Calculated properties

6.25 cat.% Al-doped monoclinic (P21/c) HfO2 with charge-compensating vacancies on 1.56% of the oxygen sites and the dopants filling consecutive cation planes perpendicular to the c axis of the polar phase (fully relaxed Hf30Al2O63 supercell) was studied in LDA (remark: not checked against measurements), where its minimum pseudocubic lattice parameter equals 5.036 Å, its intermediate pseudo-cubic cell parameter equals 5.110 Å and its max(apc, bpc, cpc) equals 5.209 Å.
tetragonal (P42/nmc) Hf0.5Zr0.5O2 with Ca on 3.12% of the cation sites and compensating vacancies on 1.56% of the O sites (clamped to the polar phase's (001) plane at -2% biaxial strain, in its own lowest orientation, one quasi-random Zr16Hf15CaO63 cell) was studied in PBEsol (remark: not checked against measurements), where its minimum pseudocubic lattice parameter equals 4.938 Å, its intermediate pseudo-cubic cell parameter equals 5.140 Å and its max(apc, bpc, cpc) equals 5.186 Å.
Within HSE06, tetragonal ZrO2:Sr,Mo (P42/nmc, 6.25% Sr and 6.25% Mo relative to all cations) (zero stress, one Zr28Sr2Mo2O64 special quasirandom structure (SQS)) (remark: not checked against measurements) is found to have a minimum pseudocubic lattice parameter of 5.110 Å, an intermediate pseudo-cubic cell parameter of 5.140 Å and a max(apc, bpc, cpc) of 5.229 Å.
Within PBEsol, Sb-doped tetragonal (P42/nmc) ZrO2 with Sb on 6.25% of cation sites and compensating vacancies on 1.56% of O sites (zero stress, one Zr30Sb2O63 special quasirandom structure (SQS)) (remark: not checked against measurements) is found to have a minimum pseudocubic lattice parameter of 5.087 Å, an intermediate pseudo-cubic cell parameter of 5.097 Å and a max(apc, bpc, cpc) of 5.204 Å.
Within HSE06, Ce-doped t-Hf0.5Zr0.5O2 (P42/nmc, 3.12% Ce on cation sites) (zero stress, one Zr16Hf15CeO64 special quasirandom structure (SQS)) (remark: not checked against measurements) is found to have a minimum pseudocubic lattice parameter of 5.077 Å, an intermediate pseudo-cubic cell parameter of 5.078 Å and a max(apc, bpc, cpc) of 5.203 Å.
C-doped t-ZrO2 (P42/nmc, 6.25% C on cation sites) (zero stress, one Zr30C2O64 special quasirandom structure (SQS)) was studied in r²SCAN+rVV10 (remark: not checked against measurements; the tetragonal cell is distorted, and is tetragonal only on average), where its minimum pseudocubic lattice parameter equals 5.097 Å, its intermediate pseudo-cubic cell parameter equals 5.101 Å and its max(apc, bpc, cpc) equals 5.197 Å.
(In, Ta) co-doped monoclinic ZrO2 (P21/c) with 6.25% In and 6.25% Ta on the cation sites (zero stress, one Zr28In2Ta2O64 special quasirandom structure (SQS)) was studied in r²SCAN+rVV10 (remark: not checked against measurements), where its minimum pseudocubic lattice parameter equals 5.120 Å, its intermediate pseudo-cubic cell parameter equals 5.224 Å and its max(apc, bpc, cpc) equals 5.283 Å.
Ga/Ta co-doped orthorhombic Pbcn Hf0.5Zr0.5O2 with 6.25% Ga and 6.25% Ta on the cation sites (zero stress, one Hf14Zr14Ga2Ta2O64 special quasirandom structure (SQS)) was studied in r²SCAN (remark: not checked against measurements), where its minimum pseudocubic lattice parameter equals 4.914 Å, its intermediate pseudo-cubic cell parameter equals 5.193 Å and its max(apc, bpc, cpc) equals 5.702 Å.
Within r²SCAN+rVV10, Sr-doped monoclinic Hf0.75Zr0.25O2 (P21/c) with Sr on 3.12% of cation sites and charge-compensating vacancies on 1.56% of O sites (zero stress, one Hf23Zr8SrO63 special quasirandom structure (SQS)) (remark: not checked against measurements) is found to have a minimum pseudocubic lattice parameter of 5.110 Å, an intermediate pseudo-cubic cell parameter of 5.209 Å and a max(apc, bpc, cpc) of 5.280 Å.
Mg-doped tetragonal (P42/nmc) ZrO2 with Mg on 3.12% of cation sites and compensating vacancies on 1.56% of O sites (in-plane lattice fixed to the polar phase's (001) plane at -2% biaxial strain, most stable orientation of this phase, one Zr31MgO63 special quasirandom structure) was studied in r²SCAN (remark: not checked against measurements), where its minimum pseudocubic lattice parameter equals 4.969 Å, its intermediate pseudo-cubic cell parameter equals 5.129 Å and its max(apc, bpc, cpc) equals 5.171 Å.
Within PBEsol, Gd/Ti co-doped Hf0.5Zr0.5O2 (6.25/3.12 cat.%, antipolar o-phase, Pbca) with 1.56% of its O sites vacant for charge balance (zero stress, one Zr15Hf14Gd2TiO63 special quasirandom structure (SQS)) (remark: not checked against measurements) is found to have a minimum pseudocubic lattice parameter of 5.039 Å, an intermediate pseudo-cubic cell parameter of 5.066 Å and a max(apc, bpc, cpc) of 5.246 Å.
Within LDA, tetragonal P42/nmc ZrO2 (epitaxially strained to the (011) plane of the polar phase at -2% biaxial strain, in its own lowest-energy orientation) (remark: not checked against measurements) is found to have a minimum pseudocubic lattice parameter of 5.011 Å, an intermediate pseudo-cubic cell parameter of 5.011 Å and a max(apc, bpc, cpc) of 5.109 Å.
Bi-doped tetragonal (P42/nmc) ZrO2 with Bi on 12.5% of cation sites and compensating vacancies on 3.12% of O sites (zero stress, one Zr28Bi4O62 special quasirandom structure (SQS)) was studied in r²SCAN+rVV10 (remark: not checked against measurements), where its minimum pseudocubic lattice parameter equals 5.124 Å, its intermediate pseudo-cubic cell parameter equals 5.136 Å and its max(apc, bpc, cpc) equals 5.243 Å.
antipolar o-Hf0.5Zr0.5O2 (Pbca) with 6.25% Sc cation substitution compensated by 1.56% vacancies on the O sublattice (in-plane lattice fixed to the polar phase's (001) plane at 0% biaxial strain, most stable orientation of this phase, one Hf15Zr15Sc2O63 special quasirandom structure) was studied in r²SCAN+rVV10 (remark: not checked against measurements), where its minimum pseudocubic lattice parameter equals 5.022 Å, its intermediate pseudo-cubic cell parameter equals 5.040 Å and its max(apc, bpc, cpc) equals 5.241 Å.
La-substituted polar orthorhombic Hf0.5Zr0.5O2 with La on 6.25% of cation sites and 1.56% of the O sites vacant to compensate it (in-plane lattice fixed to the polar phase's (111) plane at -3% biaxial strain, most stable orientation of this phase, one Hf15Zr15La2O63 special quasirandom structure) was studied in r²SCAN+rVV10 (remark: not checked against measurements), where its minimum pseudocubic lattice parameter equals 5.038 Å, its intermediate pseudo-cubic cell parameter equals 5.077 Å and its max(apc, bpc, cpc) equals 5.214 Å.
monoclinic (P21/c) Hf0.5Zr0.5O2 with B on 6.25% of the cation sites and compensating vacancies on 1.56% of the O sites (stress-free, one quasi-random Hf15Zr15B2O63 cell) was studied in PBEsol (remark: not checked against measurements), where its minimum pseudocubic lattice parameter equals 5.112 Å, its intermediate pseudo-cubic cell parameter equals 5.163 Å and its max(apc, bpc, cpc) equals 5.305 Å.